{"formula": "GaSbTe3", "sg": "P2_1/m", "xc": "MACE-MPA-0+D3(BJ) (machine-learned potential)", "ΔEf [eV atom⁻¹]": -0.1}
{"formula": "AgHS", "sg": "Aem2", "xc": "DFT-LDA", "ΔEf [eV atom⁻¹]": -0.2}
{"formula": "BaCuLaSe3", "sg": "Cmcm", "xc": "r2SCAN+D3(BJ)", "ΔEf [eV atom⁻¹]": -1.9}
{"formula": "AsCaSc", "sg": "P4/nmm", "xc": "HSE06 hybrid DFT", "ΔEf [eV atom⁻¹]": -1.0}
{"formula": "IrNiSrZn", "sg": "R3m", "xc": "DFT (PBEsol)", "ΔEf [eV atom⁻¹]": -0.2}
{"formula": "CdO8Sn3Zn", "sg": "Cm", "xc": "HSE06 hybrid DFT", "ΔEf [eV atom⁻¹]": -1.5}
{"formula": "HfSe10V4", "sg": "P-3m1", "xc": "r2SCAN+rVV10", "ΔEf [eV atom⁻¹]": -1.0}
{"formula": "Mo2N3Zr", "sg": "R32", "xc": "r2SCAN meta-GGA", "ΔEf [eV atom⁻¹]": -0.8}
{"formula": "YScLu4Ta2O14", "sg": "C2/m", "xc": "GAM", "ΔEf [eV atom⁻¹]": -2.9}
{"formula": "Sn4Te5", "sg": "I4/m", "xc": "mBEEF", "ΔEf [eV atom⁻¹]": -0.2}
{"formula": "GaNiTi2", "sg": "P4/mmm", "xc": "DFT-LDA", "ΔEf [eV atom⁻¹]": -0.5}
{"formula": "Pt3InC", "sg": "Pm-3m", "xc": "HSE06 hybrid DFT", "ΔEf [eV atom⁻¹]": 0.1}
{"formula": "Si2GeSn", "sg": "Pmm2", "xc": "HSE06 hybrid DFT", "ΔEf [eV atom⁻¹]": 0.1}
{"formula": "Ba4GaIn5Si2", "sg": "Imm2", "xc": "HSE06 hybrid DFT", "ΔEf [eV atom⁻¹]": -0.4}
{"formula": "AsB2In5Sb6", "sg": "R3m", "xc": "DFT (PBEsol)", "ΔEf [eV atom⁻¹]": 0.2}
{"formula": "Ag8Al", "sg": "I4/mmm", "xc": "PBEsol+D3(BJ)", "remark": "doubtful: it includes the strain energy of another functional's geometry", "ΔEf [eV atom⁻¹]": 0.0}
{"formula": "Se6TiVZr", "sg": "R3", "xc": "HSE06 hybrid DFT", "remark": "doubtful: it includes the strain energy of another functional's geometry", "ΔEf [eV atom⁻¹]": -1.2}
{"formula": "trinickel nitride (Ni3N)", "sg": "P-6m2", "measured": "Ni3N (P6322): formation enthalpy = 0.81 kJ/mol (298 K)", "xc": "DFT-LDA", "ΔEf [eV atom⁻¹]": 0.1}
{"formula": "Ag3AuTa6", "sg": "Amm2", "xc": "PET-OMat-S (machine-learned potential)", "ΔEf [eV atom⁻¹]": 0.1}
{"formula": "Cd2LaPt2", "sg": "I4/mmm", "xc": "MS-PBEl", "ΔEf [eV atom⁻¹]": -0.7}
{"formula": "Sc2SbTe", "sg": "R3m", "xc": "mBEEF", "ΔEf [eV atom⁻¹]": -1.1}
{"formula": "CoNi2Pt", "sg": "P4/mmm", "xc": "DFT (PBEsol)", "ΔEf [eV atom⁻¹]": -0.1}
{"formula": "strontium titanium trioxide (SrTiO3)", "sg": "R-3c", "measured": "SrTiO3 (Pm-3m): formation enthalpy = -398.9 kcal/mol", "xc": "DFT (PBEsol)", "ΔEf [eV atom⁻¹]": -3.3}
{"formula": "IrPS", "sg": "P2_13", "xc": "MACE-MPA-0 (machine-learned potential)", "ΔEf [eV atom⁻¹]": -0.7}